Within r2SCAN, interstitial H in amorphous InGaZnO4 (mean over O sites bonded to 1 Ga + 2 Zn) (remark: a learned potential made the glass; not checked against measurements) is found to have an E − ⟨E⟩ over O sites at q = +1 of -0.28 eV.

H3PO4 attack in water that cleaves the Si–O bond of Si(OH)3-OAs(OH)2 (a molecular model of arsenic-doped oxide) (3 further explicit waters, etchant at 1 mol/L, an alternative to the lowest path found, associative path) was studied in ωB97M-V/C-PCM//B3LYP-D4 (remark: this method missed its lab check), where its activation free energy at 25 °C (largest rise from the reactants or any earlier minimum) equals 83.1 kJ mol⁻¹.

Within PBEsol ΔSCF on r²SCAN+rVV10 geometries, a C atom (bonded to H and 2 C, and to Si of the surface) of intact adsorbed CoCp(CO)2 on bare Si(100), with buckled dimers (p(2×2)) (coverage 0.85 per nm²) (remark: its lab check passed, but had no case like this; partly dissociated, with a bond stretched by over 18%) is found to have an EB(C 1s) (adsorbate-free surface E_vac = 0, calibrated to one experimental line) of 289.61 eV.

W at the Σ11 (113)[1-10] symmetric tilt grain boundary in bcc Mo (substituting for Mo 3.8 Å from the boundary plane, one solute atom per 0.99 nm²) was studied in r2SCAN (remark: this method missed its lab check), where its segregation energy from substitutional solution in bulk molybdenum (negative when the solute is bound) equals 0.01 eV.

The reaction O-[C4H12NSi]* + Ru(dmpd)2 → O-Ru(dmpd)* + [C4H12NSi]dmpd (Ru(dmpd)2 = bis(2,4-dimethylpentadienyl)ruthenium) at a full inhibitor layer of bis(dimethylamino)dimethylsilane (bound by SiMe2(NMe2)2 + H* → SiC4H12N* + C2H7N; 0.7 per nm²) on methylated amorphous SiO2 (a model of SiOCH), with 2.8 Si-CH3 and 1.4 OH per nm² (1.45 nm² cell) was studied in HSE06-D3(BJ)//r²SCAN+rVV10 (remark: not checked against measurements; from a constrained structure, not a true saddle; one patch of a glass that a learned potential made; the slab may have a lower form), where its TS energy relative to separated reactants equals 4.34 eV and its ETS − EIS, with the adsorbed state as initial state (IS) equals 5.15 eV.

Within LDA, polar Pca2₁ ZrO2 containing Er on 12.5% of cation sites together with compensating O-site vacancies on 3.12% of O sites (stress-free, one quasi-random Zr28Er4O62 cell, single domain, axis 1 the long one and 3 along the polarization as counted from fluorite) (remark: not checked against measurements; a more distorted form of the stress-free polar phase is lower) is found to have a d33 of -3.1 pm/V, a d31 of 5.0 pm/V, a d32 of -4.2 pm/V, a d15 of 1.9 pm/V, a d24 of 12.8 pm/V and a film piezoelectric modulus d33,f under substrate clamping, along c of -2.88 pm/V.

the aqueous conversion of [TaO(NH3)(OH)3(H2O)] (distorted octahedral, singlet) to [Ta(NH3)(OH)5] (octahedral, singlet) (balanced by liquid water) was studied in ωB97M-V/SMD//B3LYP-D4 with no outer waters (remark: not checked against measurements), where its Gibbs energy change under standard-state conditions at 25 °C equals -7.3 kJ mol⁻¹.

a freestanding (010)-oriented antipolar Pbca ZrO2 thin film with a thickness of 6 cation layers (indexed on a 10.1 × 5.3 × 5.1 Å cell, at -3% biaxial strain, bare) was studied in r²SCAN+rVV10 (remark: the same calculation in HSE06 missed its lab check; the k-mesh can miss a band edge), where its ionisation energy from the bulk band edge (mean of both faces) equals 7.98 eV.

Within rev-vdW-DF2//r²SCAN+rVV10, AlMe3 adsorbed on hydroxylated monoclinic HfO2(001), with 7.6 bridging OH per nm² (coverage 0.95 per nm², intact) (remark: not checked against measurements; counts from the monomer, though the vapour can be largely dimers) is found to have an E_ads (negative for stable adsorption) of -1.46 eV.

the gas-phase DI channel e⁻ + HfF(NH2) → 2e⁻ + Hf(NH2)⁺ + F was studied in r²SCAN-D4//ωB97X-D3(BJ) (remark: not checked against measurements; the spin-orbit correction may lower a closed shell slightly too much), where its thermodynamic energy threshold E_thr at 0 K equals 13.14 eV.

Within r²SCAN+rVV10, wurtzite AlN with B on 16.7% of the cation sites ((0001) film at 0% biaxial strain, one quasi-random Al40B8N48 cell) (remark: not checked against measurements) is found to have an a-axis length of 3.018 Å and a lattice parameter c of 4.842 Å.

An O atom (neighbours Ga at 1.85 Å (which has 4 O), Ga at 1.86 Å (4 O), In at 2.13 Å (5 O); 3.92 Å from the defect) at an O vacancy (charge 0; the missing O was bonded to 1 In and 3 Ga; nearest metals In at 1.8 Å, Ga at 2.0 Å, Ga at 2.3 Å, Ga at 2.3 Å and Zn at 3.5 Å) in amorphous In-Ga-Zn oxide (In:Ga:Zn = 2:3:1) was studied in r2SCAN (remark: not checked against measurements; a learned potential made the glass; with the core hole its sign may differ), where its O 1s binding energy shift in the initial-state approximation, relative to the O mean in the pristine film equals 0.23 eV and its initial-state ΔBE(O 1s) vs. the same atom without the defect equals 0.70 eV.

Within CCSD(T)//ωB97X-D3(BJ), the gas-phase electron-impact dissociative ionization C2H5I + e⁻ → CH3⁺ + CH2I + 2e⁻ (parent molecule: iodoethane) is found to have a thermodynamic energy threshold E_thr at 0 K of 13.58 eV.

A Si dangling bond (backed by three Si, a centre of the Pb family) near the interface of SiO2 on Si(110) (model 2) (1.2 Å into the Si from interface 1, Fermi level at the VBM of Si, against H2 molecules) was studied in HSE06 (remark: one site in one model; not checked against measurements), where its E^f (q = +1), H-passivated site as reference equals 1.00 eV, its E^f (q = 0), H-passivated site as reference equals 1.09 eV and its E^f (q = -1), H-passivated site as reference equals 2.08 eV.

Fe migration by the vacancy mechanism in wurtzite GaN (space group P63mc) (path: the lowest for long-range travel within one plane, on Ga's site, paired with a vacancy of Ga, charge -3) was studied in HSE06 (remark: not checked against measurements), where its migration energy equals 2.17 eV.

An O atom (bonded to 3 Ga at 1.86 to 1.92 Å) (the 3rd highest in coupling of 3 such) in a-GaZnO (Ga:Zn = 5:1) (defect-free, quenched sample 2) was studied in LAK on r²SCAN geometries (remark: such values missed their lab check; a learned potential made the glass), where its NQCC C_Q for ¹⁷O equals 4.73 MHz.